Formula, Symmetry, Functional, Result
Sr4PbO5, "I4, No. 79", r2SCAN shifted to the HSE06 gap + spin-orbit coupling, photon energy at which the direct absorption coefficient reaches 1 μm⁻¹ 3.49 eV; computed absorption threshold measured from the band-gap energy 0.00 eV; photon energy at which the direct absorption coefficient reaches 10 μm⁻¹ 3.49 eV; α at 589 nm (direct transitions only) 0.00 per μm; photovoltaic efficiency limit of a 0.5 μm film from direct optical transitions 1.3 %
EuYbSi4N7, "P63mc, No. 186", DFT-r2SCAN, "plasma frequency ωp 0.45 eV; r.m.s. Fermi speed 0.38 ×10⁵ m/s; ρλ 99.2 ×10⁻¹⁶ Ω m²; ωp,min 0.07 eV; largest principal plasma frequency 0.55 eV; electrical resistivity times electron mean free path (ρ·λ) for transport along the best axis 67.2 ×10⁻¹⁶ Ω m²"
Ti2Ni2GaBi, I-42d, DFT-r2SCAN, Ni quadrupolar coupling magnitude 16.7 MHz; highest nuclear quadrupole resonance frequency of nickel 9.51 MHz; EFG Vzz (Ga) -1.99 ×10²¹ V/m²; quadrupole asymmetry parameter for gallium 0.00; Ga quadrupolar coupling magnitude 8.22 MHz; highest nuclear quadrupole resonance frequency of gallium 4.11 MHz
BaBiZnF7, "P21/c, No. 14", DFT-r2SCAN, computed bandgap energy 5.7 eV
YZr2Co2, "I4/mmm, No. 139", DFT-r2SCAN, small-sphere absorption in water over the 400–700 nm range 12 μm²/μm³; small-sphere absorption in water over the 700–1350 nm range 4.8 μm²/μm³
Sc3IrGa3Si2, P-62m, DFT-r2SCAN, unscreened Drude plasma energy 2.95 eV; unscreened plasma energy (minimum over polarisation directions) 2.88 eV; lowest plasmon energy 15.78 eV; total solar absorptance of an opaque surface 51 %; T_vis of a 10 nm film 22 %; bandwidth of hyperbolic dispersion 0.00 eV
LiB2AsO6, "R-3, No. 148", DFT-r2SCAN, "basal-plane hole effective mass 2.4 m₀; c-axis hole mass mh,c 4.5 m₀"
Ag4Te3S8, "R-3m, No. 166", DFT-r2SCAN, imaginary part of the dielectric constant due to interband transitions at 0.5 eV 0.70; imaginary part of the dielectric constant due to interband transitions at 0.75 eV 2.4; imaginary part of the dielectric constant due to interband transitions at 1 eV 4.4; imaginary part of the dielectric constant due to interband transitions at 1.25 eV 7.3; imaginary part of the dielectric constant due to interband transitions at 1.5 eV 7.3; imaginary part of the dielectric constant due to interband transitions at 2 eV 12